{"formula": "InGaZnO4 (amorphous)", "case": "O atom (neighbours Ga at 1.83 Å (which has 4 O), Zn at 2.07 Å (4 O), In at 2.18 Å (5 O); H at 2.06 Å; 2.06 Å from the defect) at interstitial H (charge 0; as H on metal; nearest metals Zn at 2.0 Å, Ga at 2.5 Å, Zn at 2.6 Å, Ga at 2.8 Å and Ga at 3.2 Å)", "xc": "HSE06 on r2SCAN geometries", "remark": "a learned potential made the glass; the structure isn't a minimum in HSE06; this form is never the stable one in HSE06", "¹⁷O isotropic hyperfine coupling constant [MHz]": -91.0, "principal ¹⁷O hyperfine coupling constant of smallest magnitude [MHz]": -67.0, "principal ¹⁷O hyperfine coupling constant of intermediate magnitude [MHz]": -68.0, "¹⁷O HFC tensor principal value of greatest magnitude [MHz]": -137}